{"formula": "gaseous MnBr(CO)3", "case": "name: bromotricarbonylmanganese", "xc": "ωB97M-V without VV10//ωB97X-D3(BJ)", "dipole moment [D]": 1.73}
{"formula": "aqueous cleavage of the Sn-O bond of Sn(OH)3-OIn(OH)2(H2O) (a cluster model of an oxide of In, Ga, Zn or Sn, such as IGZO or ITO) by OH⁻", "case": "hydrolytic pathway, 1 M etchant, 3 added explicit waters", "xc": "ωB97M-V/SMD//B3LYP-D4", "remark": "this method missed its lab check; the metal has fewer neighbors than in many solids, so may react far more easily than its film; the metal may hold too few waters; ωB97M-V's barriers on metals are below measured ones; forms with a further bridge, which can be much lower, were left out", "Gibbs energy barrier at 25 °C (largest rise from the reactants or any minimum reached first) [kJ/mol]": 39.9, "log10 of the Eyring rate per bond in s⁻¹ (25 °C, 1 mol/L of etchant)": 5.8}
{"formula": "HfO2 (Pbcn, No. 60) with Sn substituting on 3.12% of the cation sites plus uncompensated vacancies on 1.56% of the O sublattice", "case": "0 GPa, Hf31SnO63 quasirandom supercell, single configuration", "xc": "r²SCAN+rVV10", "volume per cation site [Å³]": 36.35}
{"formula": "otherwise H-covered Si(110)", "case": "band of the As-H stretch of AsH2 bonded to Si (one mode per cell) at the reacting site after the step AsH3(g) → AsH2* + H* (at two bonded surface atoms (bare Si and bare Si)), 1.3 nm² cell", "xc": "PBEsol", "remark": "the product may have lower forms", "mean length of the stretching bonds [Å]": 1.529}
{"formula": "the gas-phase dissociative electron attachment e⁻ + SiEtCl2 → SiEtCl⁻ + Cl", "xc": "CCSD(T)//ωB97X-D3(BJ)", "remark": "not checked against measurements", "thermochemical threshold energy at 0 K [eV]": 2.43}
{"formula": "the reaction Mo(acac)3(g) + 3/4 (CH3)3CNH2(g) → Mo(s) + 3/4 CH3CN(g) + 27/4 C2H4(g) + 3 CO2(g)", "case": "acac: acetylacetonate", "xc": "RPBE//rev-vdW-DF2", "remark": "this method missed its lab check, putting depositions too far uphill", "electronic reaction energy [eV]": 4.23, "reaction free energy with each gas at 1 bar (200 °C) [eV]": -2.95, "reaction free energy with each gas at 1 bar (300 °C) [eV]": -4.30, "reaction free energy with each gas at 1 bar (400 °C) [eV]": -5.64}
{"formula": "reduced-density amorphous InGaZnO4 (ρ = 4.75 g cm⁻³)", "case": "In atom (bonded to 6 O; 3.87 Å from the defect) at interstitial H (charge -1; as H on metal; nearest metals Ga at 1.7 Å, Zn at 1.7 Å, Zn at 3.4 Å, In at 3.6 Å and Zn at 3.6 Å)", "xc": "LAK on r²SCAN geometries", "remark": "such values missed their lab check, which had only other elements; a learned potential made the glass; usually not the lowest form at this charge", "quadrupole coupling C_Q of ¹¹⁵In [MHz]": -194}
{"formula": "K + Ta system (two neutral atoms in free space)", "case": "lowest-energy electronic state found", "xc": "scalar-relativistic r²SCAN", "energy of the next electron configuration found above the lowest (1.5 Å apart) [eV]": 0.94, "energy of the next electron configuration found above the lowest (1.6 Å apart) [eV]": 0.99, "energy of the next electron configuration found above the lowest (1.8 Å apart) [eV]": 0.57, "energy of the next electron configuration found above the lowest (2 Å apart) [eV]": 0.19, "energy of the next electron configuration found above the lowest (2.2 Å apart) [eV]": 0.06, "energy of the next electron configuration found above the lowest (2.4 Å apart) [eV]": 0.20}
{"formula": "CrB-type ScSi", "sg": "Cmcm", "case": "with b the longest axis and c the shortest", "xc": "r²SCAN + Boltzmann transport with electron-phonon scattering", "remark": "this method missed its lab check", "phonon-limited resistivity at 295 K (along a) [μΩ cm]": 46.8, "phonon-limited resistivity at 295 K (along b) [μΩ cm]": 29.6, "phonon-limited resistivity at 295 K (along c) [μΩ cm]": 8.73, "phonon-limited resistivity at 295 K (from the conductivity's mean over directions) [μΩ cm]": 17.7, "electron mean free path at 295 K, as ρλ over the phonon-limited resistivity [nm]": 8.97}
{"formula": "DMAS on bare W(110)", "case": "0.88 intact molecules per nm²", "xc": "r²SCAN+rVV10", "shortest bond from adsorbate Si to surface W [Å]": 2.54, "shortest bond from adsorbate N to surface W [Å]": 2.29, "shortest bond from adsorbate H to surface W [Å]": 1.81, "largest change in Si-H bond length on adsorption [Å]": 0.236, "largest change in Si-N bond length on adsorption [Å]": 0.132, "largest change in C-N bond length on adsorption [Å]": 0.027}
{"formula": "gas-phase negative ion formation via e⁻ + GaFCl → GaF + Cl⁻", "xc": "r²SCAN-D4//ωB97X-D3(BJ)", "remark": "not checked against measurements", "thermochemical threshold energy at 0 K [eV]": -1.49}
{"formula": "wurtzite GaN with 25% Nd on the cation sublattice", "case": "0 GPa, Ga36Nd12N48 quasirandom supercell, single configuration, one polar domain", "xc": "PBEsol", "remark": "not checked against measurements", "elastic constant C11 [GPa]": 226, "elastic constant C12 [GPa]": 113, "elastic constant C13 [GPa]": 105, "elastic constant C33 [GPa]": 240, "elastic constant C44 [GPa]": 56}
{"formula": "aqueous cleavage of the Si-Si bond of SiH3-SiH3 (a cluster model of silicon) by water", "case": "extra explicit H2O: 3, medium: pure water, mechanism: direct with no adduct", "xc": "ωB97M-V/SMD//B3LYP-D4", "remark": "this method missed its lab check", "electronic energy of the reactant complex relative to the separated reactants [kJ/mol]": -14.4, "electronic energy of the first transition state relative to the separated reactants (Si-O forms, Si-Si breaks and 2 H transfers) [kJ/mol]": 94.7, "electronic energy of the intermediate relative to the separated reactants (with the bond broken and a new group on the center) [kJ/mol]": 81.1, "electronic energy of the second transition state relative to the separated reactants (2 H transfers) [kJ/mol]": 83.6, "electronic energy of the product complex relative to the separated reactants [kJ/mol]": -87.4}
{"formula": "amorphous indium-zinc oxide (5:1 In:Zn)", "case": "In atom (neighbours O at 2.08, 2.11, 2.12, 2.22 and 2.24 Å; nearest metal In at 3.27 Å; 4.89 Å from the defect) at an O vacancy (charge +1; the missing O was bonded to 3 In and 1 Zn; nearest metals In at 1.7 Å, Zn at 2.4 Å, In at 2.7 Å, In at 2.9 Å and In at 2.9 Å)", "xc": "r²SCAN", "remark": "not checked against measurements; a learned potential made the glass; it may ionize in a larger cell; this method's Ga and In couplings were 30 to 70% too small in two measured radicals; the isotropic part lacks core polarization; this form is never the stable one in HSE06", "isotropic ¹¹⁵In hyperfine coupling [MHz]": 211, "principal ¹¹⁵In hyperfine value (smallest in size) [MHz]": 208, "principal ¹¹⁵In hyperfine value (middle in size) [MHz]": 208, "principal ¹¹⁵In hyperfine value (largest in size) [MHz]": 217}
{"formula": "gas-phase dissociative ionization e⁻ + C2F5CH=CH2 → C2F5⁺ + C2H3 + 2 e⁻", "case": "parent molecule: 3,3,4,4,4-pentafluoro-1-butene", "xc": "r²SCAN-D4//ωB97X-D3(BJ)", "thermochemical threshold energy at 0 K [eV]": 13.47}
{"formula": "Be", "sg": "P6_3/mmc", "case": "I2-type BSF on (0001)", "xc": "LDA on r²SCAN geometries", "remark": "not checked against measurements", "fault energy [mJ/m²]": 499}
{"formula": "4H-CSi", "case": "W_Si center, 4H polytype, charge -1, spin 3/2, on the hexagonal site of Si, about C3v symmetry, nucleus: W with 4 C at 2.03 to 2.09 Å, part of the defect and with the most spin", "xc": "DD-PBE0 on HSE06 geometries", "net spin on the atom (in its Voronoi cell) [electrons]": 1.587}
{"formula": "amorphous In-Ga-Zn oxide (In:Ga:Zn = 2:1:2)", "case": "O vacancy (charge +1; the missing O was bonded to 2 Ga and 1 Zn; nearest metals Ga at 1.6 Å, Ga at 1.9 Å, Zn at 2.1 Å, Zn at 3.0 Å and In at 3.2 Å)", "xc": "LAK on r²SCAN geometries", "remark": "not checked against measurements; a learned potential made the glass; this form is never the stable one in HSE06", "standard deviation of the whole ESR pattern from In, Ga and H hyperfine splittings [mT]": 41.2, "standard deviation of the whole ESR pattern from In, Ga and H hyperfine splittings (without the nucleus that adds most) [mT]": 13.7, "participation ratio of the spin (as a share of a cell of about 160 atoms)": 0.067}
{"formula": "orthorhombic-phase Hf0.5Zr0.5O2 with TiN(111) top and bottom electrodes and 5.6 O atoms added per nm²", "case": "Ti atom (bonded to 3 N at 2.06 to 2.08 Å and 3 O at 2.12 to 2.33 Å; in the electrode's outer plane that the polarization points away from) in a stack", "xc": "PBEsol ΔSCF on r²SCAN geometries", "remark": "atoms' shifts narrowly missed their lab check; one small model of the interface; the oxide has a head-to-head domain wall", "core-level Ti 2p3/2 binding energy (from the Fermi level, calibrated to one measured line) [eV]": 455.58, "core-level Ti 2p binding-energy shift (relative to the mean line inside the electrode) [eV]": -0.02, "initial-state part of the Ti 2p shift (relative to the mean line inside the electrode) [eV]": 0.19, "final-state (screening) part of the Ti 2p shift (relative to the mean line inside the electrode) [eV]": -0.21}
{"formula": "gas-phase negative ion formation via e⁻ + AsCl2(SH) → AsCl(SH) + Cl⁻", "xc": "ωB97M-V//ωB97X-D3(BJ)", "remark": "not checked against measurements", "thermochemical threshold energy at 0 K [eV]": -0.45}
{"formula": "single Rh adatom on a free-standing pristine 1T-HfSe2 monolayer", "xc": "HSE06+rVV10 on r²SCAN+rVV10 geometries", "remark": "the same calculation in r2SCAN+rVV10 missed its lab check; may not be converged", "energy relative to the free atom (at the transition state for passing through) [eV]": -2.19}
{"formula": "AlSn3Zr5", "sg": "P6_3/mcm", "case": "r²SCAN geometry", "xc": "r²SCAN + Boltzmann transport with a constant relaxation time", "remark": "this method missed its lab check on Hall coefficients for a constant mean free path; so anisotropic that a polycrystal's value can lie far from the mean", "ordinary weak-field Hall coefficient at 295 K (negative if electron-like) (field along a) [×10⁻¹⁰ m³/C]": -1.38, "ordinary weak-field Hall coefficient at 295 K (negative if electron-like) (field along c) [×10⁻¹⁰ m³/C]": 8.10, "ordinary weak-field Hall coefficient at 295 K (negative if electron-like) (averaged over directions) [×10⁻¹⁰ m³/C]": 1.78}
{"formula": "product complex for the gas-phase protonolysis reaction Co(CH2CHCH2)(CO)3 + CH3OH → Co(CH3O)(CO)3 + CH3CHCH2", "case": "S = 0", "xc": "ωB97X-D3(BJ)", "entropy at 298 K and 1 bar relative to the separated reactants [J/(mol K)]": -154.8, "total Hirshfeld charge on the first reactant's atoms [e]": 0.23}
{"formula": "MoSi2", "sg": "I4/mmm", "case": "Pt_Si center", "xc": "PBEsol", "remark": "not checked against measurements", "formation energy relative to that of Pt's most stable site (extreme Mo-rich limit, where a native defect costs no energy) [eV]": 0.00, "formation energy relative to that of Pt's most stable site (extreme Si-rich limit, where a native defect costs no energy) [eV]": 5.15, "formation energy relative to that of Pt's most stable site (chemical potentials midway between their two extremes) [eV]": 0.83}
{"formula": "Ru(0001) whose terrace holds 1.0 Br atoms per nm²", "case": "etch step *RuBr + *Br → RuBr2(g) (the Ru is an adatom, and takes Br from the terrace), in-plane supercell area: 1.01 nm2", "xc": "r²SCAN+rVV10", "remark": "the open-shell product is less sure", "zero-point correction to the reaction energy (to the separated products) [eV]": -0.04}
{"formula": "complex formation equilibrium C7H6N2 + [Ni(H2O)6]²⁺ ⇌ [Ni(C7H6N2)(H2O)5]²⁺ + H2O in aqueous medium", "case": "ligand, in any protonation state: benzimidazole", "xc": "LC-ωPBE-D3(BJ)/SMD//B3LYP-D4 with no outer waters", "remark": "the same calculation in ωB97M-V/SMD missed its lab check; the method's mean absolute error on like measurements is 8.8 log units", "log10 of the binding constant at 25 °C": 5.3}
{"formula": "aqueous conversion of [Nb(SO4)(OH)3(H2O)2] (distorted octahedral, singlet, ligand bound by 1 sulfuryl O) to [NbO(SO4)(OH)(H2O)3] (pentagonal bipyramidal, singlet, ligand bound by 2 sulfuryl O)", "case": "balanced by liquid water; ligand, in any protonation state: sulfate", "xc": "LC-ωPBE-D3(BJ)/SMD//B3LYP-D4 with no outer waters", "remark": "not checked against measurements", "standard Gibbs energy change at 25 °C [kJ/mol]": -2.2}
{"formula": "ordered Hf0.5Zr0.5O2", "sg": "P2_1", "case": "As_Hf center, alloy with ordered site occupancies", "xc": "HSE06", "remark": "the host's gap may be too narrow; this method missed its lab check", "transition level above valence band (+1/-1) [eV]": 2.56, "transition level below conduction band (+1/-1) [eV]": 3.19}
{"formula": "free-standing HfO2 slab (parent phase: polar orthorhombic Pca21, orientation: (110), cation layers: 8)", "case": "top and bottom surfaces each losing 3 O per 36 Å² cell and gaining 2 F per O lost, polar direction c", "xc": "one-shot HSE06 on r²SCAN+rVV10 orbitals and geometries", "remark": "not checked against measurements; it may have no barrier to the lower form; only metastable; the k-mesh can miss a band edge", "ionisation energy (mean of both faces) [eV]": 10.73, "electron affinity (mean of both faces) [eV]": 4.44, "calculated band gap (counting any surface states) [eV]": 6.29}
{"formula": "amorphous indium-zinc oxide (1:1 In:Zn)", "case": "O atom (bonded to 4 In; 2.89 Å from the defect) at an O vacancy holding one H (charge +1; as H on metal; the missing O was bonded to 1 In and 3 Zn; nearest metals Zn at 1.7 Å, In at 2.2 Å, Zn at 2.4 Å, Zn at 2.5 Å and In at 3.3 Å)", "xc": "LAK on r²SCAN geometries", "remark": "such values missed their lab check; a learned potential made the glass", "quadrupole coupling C_Q of ¹⁷O [MHz]": -1.93}
{"formula": "gas-phase dissociative ionization e⁻ + Si(nPr)Cl2 → SiCl2⁺ + nPr + 2 e⁻", "xc": "ωB97M-V//ωB97X-D3(BJ)", "remark": "not checked against measurements", "thermochemical threshold energy at 0 K [eV]": 11.40}
{"formula": "monoclinic β polymorph of Ga2O3 (C2/m) with Ga-site Nb doping (site fraction 4.17%, dopant density 1.6×10²¹/cm³)", "case": "neutral impurity under periodic boundary conditions, site surrounded by 6 O, site-symmetry group m (Cs), cell held at the undoped r2SCAN lattice, without spin-orbit coupling", "xc": "TASK on r²SCAN geometries", "remark": "not checked against measurements", "calculated band gap of the undoped host [eV]": 4.058}